DFT results

fluorinated monoclinic HfO2(-111), with 18.3 F per nm², reaction HfCl4* → Hf vacancy + HfCl4(g) at a top Hf atom (originally bonded to 6 F; already out on the surface, 6.3 Å from its lattice site), in a rebuilt form of the surface, 1.31 nm² cell; RPBE//r2SCAN+rVV10 (remark: not checked against measurements; a state may be metastable; includes a rearrangement of the surface; the surface has many rebuilt forms, and lower ones may exist; the surface is metastable, as it has a lower form); desorption energy of the etching product -0.57 eV